V<sub>2</sub>AlC MAX phase, palladium substitutional on aluminum (Pd<sub>Al</sub>), 1/8 substitution by HISS → electronic DOS in a window of about ±0.4 eV centered on the Fermi energy 0.447 states/eV per atom
NpAu<sub>2</sub>Ge<sub>2</sub> (neptunium gold germanide) in Fmmm, #69 by r2SCAN-L (remark: not the ground state) → electronic DOS in a window of about ±0.4 eV centered on the Fermi energy 0.404 states/eV per atom, spin polarisation of the electronic states near the Fermi level 35.91 %, maximum spin magnetic moment on a single atom 3.889 Bohr magnetons
Ir-Co compound IrCo in I4<sub>1</sub>/amd, #141 by DFT (PBEsol) → electronic DOS in a window of about ±0.2 eV centered on the Fermi energy 1.234 states/eV per atom, mean carrier speed at the Fermi energy 3.789 10⁵ m/s, spin polarisation of the electronic states near the Fermi level -19.36 %, Hill-averaged shear modulus G<sub>H</sub> 187.1 GPa, Young's modulus (Voigt–Reuss–Hill average) 468.1 GPa, elastic stiffness coefficient c<sub>11</sub> 472.0 GPa
alpha-FeSi<sub>2</sub>, platinum substitutional on silicon (PtSi), with 25% platinum by BEEF-vdW → electronic DOS in a window of about ±0.4 eV centered on the Fermi energy 0.889 states/eV per atom
Se in Cmcm, #63, (1 1 0) facet, 8.7 Å slab by DFT (PBEsol) → average nearest-neighbor distance 2.510 Å, slab thickness between the outermost nuclei 7.242 Å, separation of the closest pair of atoms 2.474 Å
La<sub>2</sub>RuNi<sub>3</sub>As<sub>4</sub> (lanthanum ruthenium nickel arsenide) in C222, #21, gallium substitutional on arsenic (GaAs) (site 2 of 3), 1/12 substitution by r2SCAN meta-GGA → energy of substitution 0.37 eV
Sc<sub>2</sub>SbSe in P-6m2, #187 by DFT (PBEsol) → elastic stiffness coefficient c<sub>13</sub> 61.15 GPa, elastic stiffness coefficient c<sub>33</sub> 147.3 GPa, elastic stiffness coefficient c<sub>44</sub> 67.68 GPa, Poisson's ratio ν<sub>H</sub> in the Hill approximation 0.254, speed of sound (longitudinal, polycrystalline) 5.069 km/s, isotropic aggregate V<sub>S</sub> 2.911 km/s
Hf-Pd compound HfPd<sub>3</sub> in Pm-3m, #221, neutral antisite palladium on the hafnium sublattice (PdHf), 32 atoms per supercell by r2SCAN meta-GGA → avg. 1NN radial relaxation around the defect (+ outward, − inward) 0.014 Å, largest host-atom relaxation distance 0.014 Å
Fe-Co-Pt compound FeCo<sub>4</sub>Pt in P6/mmm, #191 by EAM (force field) → Hill-averaged shear modulus G<sub>H</sub> 62.77 GPa, Young's modulus (Voigt–Reuss–Hill average) 171.2 GPa, elastic stiffness coefficient c<sub>11</sub> 342.2 GPa, elastic stiffness coefficient c<sub>12</sub> 183.9 GPa, elastic stiffness coefficient c<sub>13</sub> 112.5 GPa, elastic stiffness coefficient c<sub>33</sub> 379.4 GPa
VSnS4 in Imma, (110) surface, 9.8 Å film by DFT (PBEsol) (remark: doubtful) → magnetic moment 0.12 μB/atom
Ba-Pt-Al compound BaPtAl<sub>2</sub> in R3m, #160, (11-20) facet, 6.5 Å slab by optB88-vdW (remark: doubtful) → electronic DOS in a window of about ±0.2 eV centered on the Fermi energy 0.793 states/eV per atom
VOF in P4<sub>1</sub>2<sub>1</sub>2, #92, (0 0 1) facet, 4.6 Å slab by WC → magnetic moment 0.67 μB/atom
ordered In<sub>0.5</sub>Al<sub>0.5</sub>Sb in P-4m2, #115, neutral indium vacancy (VIn), 32 atoms per supercell by DD-RSH-CAM (remark: doubtful: the k-mesh, or the interpolation on it, may be too coarse) → net spin magnetization integrated over the cell 3 Bohr magnetons, maximum spin magnetic moment on a single atom 0.304 Bohr magnetons
Mg-Pd-In compound Mg<sub>5</sub>PdIn<sub>2</sub> in I4/mmm, #139 by r2SCAN meta-GGA → ΔE<sub>f</sub> -0.22 eV/atom
ordered W<sub>0.2</sub>Mo<sub>0.8</sub>N in P-6m2, #187, neutral molybdenum vacancy (VMo) (site 1 of 2), 40 atoms per supercell by HSEsol (remark: doubtful: the cells may differ in a second way, such as a distortion that only some of them made, so their differences needn't come from the stated change) → electronic DOS in a window of about ±0.4 eV centered on the Fermi energy 0.331 states/eV per atom
Ba<sub>2</sub>Au<sub>5</sub>Ge<sub>3</sub> (barium gold germanide) in P-4m2, #115, neutral gold vacancy (VAu) (site 2 of 4), vs. pure elements, 30 atoms/cell by HSE06 hybrid DFT (remark: doubtful: it includes the strain energy of another functional's geometry) → formation enthalpy 0.55 eV
Pu-Pd-In compound Pu<sub>2</sub>Pd<sub>2</sub>In in P4/mbm, #127, (1 0 0) facet, 11.1 Å slab by DFT-LDA (remark: not the ground state) → electronic DOS in a window of about ±0.2 eV centered on the Fermi energy 3.752 states/eV per atom, spin polarisation of the electronic states near the Fermi level 83.01 %, maximum spin magnetic moment on a single atom 5.048 Bohr magnetons
TaWN (tantalum tungsten nitride) in P3m1, #156, (11-20) facet, 6.1 Å slab by TM → calculated bandgap 0.00 eV
Ta<sub>2</sub>Nb<sub>2</sub>CrN<sub>5</sub> (tantalum niobium chromium nitride) in I4mm, #107, (1 1 0) facet, 8.6 Å slab by HSE06 hybrid DFT (remark: not the ground state) → calculated bandgap 0.00 eV
LaGa<sub>2</sub>Ge<sub>2</sub> (lanthanum gallium germanide) in P-3m1, #164 by PET-OMat-S (machine-learned potential) → compression modulus 59 GPa
InGa3Al3N7 in Cm by r2SCAN meta-GGA → atomic volume 11.5 Å³/atom
Pb3SnSe3Te in P4mm, (110) surface, 12.6 Å film by PET-OMat-S (machine-learned potential) → surface energy 0.12 J/m^2
Pt-Ag compound Pt<sub>7</sub>Ag<sub>5</sub> in C2/m, #12, (0 0 1) facet, 20.6 Å slab by DFT-LDA (remark: doubtful: it includes the strain energy of another functional's geometry) → surface energy 1.92 J/m^2
La-Rh-Cu-In compound La<sub>3</sub>Rh<sub>2</sub>CuIn<sub>3</sub> in P31m, #157 by r2SCAN meta-GGA → a 7.604 Å, lattice constant c 4.160 Å
KGaH<sub>2</sub> (potassium gallium hydride) in Cmcm, #63 by r2SCAN meta-GGA → CBM effective mass 0.14 m_e
BaSnO3 in Imma, Ga substituting for Sn, 1 in 6 by DFT (PBEsol) (remark: doubtful) → net spin magnetization integrated over the cell 0.124 Bohr magnetons, maximum spin magnetic moment on a single atom 0.020 Bohr magnetons
La-Y-Au compound LaY<sub>4</sub>Au<sub>5</sub>, (110) film, around 10 angstroms thick, outermost gold swapped out for copper by DFT (PBEsol) → electronic DOS in a window of about ±0.2 eV centered on the Fermi energy 0.930 states/eV per atom
HgPb<sub>2</sub>Br<sub>4</sub> (mercury lead bromide) in C2/m, #12 by HSE06 hybrid DFT → calculated bandgap 2.08 eV
In<sub>5</sub>Ga<sub>2</sub>As<sub>7</sub> (indium gallium arsenide) in Cm, #8, cadmium substitutional on indium (CdIn) (site 4 of 5), 1/15 substitution by HSE06 hybrid DFT → calculated max. energy gap near E<sub>F</sub> 0.213 eV, calculated electronic gap between occupied and empty levels 0.000 eV
Ba-Mg-Ag compound BaMgAg in I4/mmm, #139, (1 0 0) facet, 9.4 Å slab by r2SCAN+SOC → surface energy 0.53 J/m^2
Sr5InGa5 in P-6m2, La substituting for Sr (5-fold site), 1 in 15 by r2SCAN meta-GGA → energy of substitution -0.52 eV
Co-Ga-Sn compound Co<sub>2</sub>Ga<sub>2</sub>Sn in P-3m1, #164, neutral gallium vacancy (VGa), vs. pure elements, 30 atoms/cell by DFT-LDA (remark: doubtful: it includes the strain energy of another functional's geometry) → formation enthalpy 2.30 eV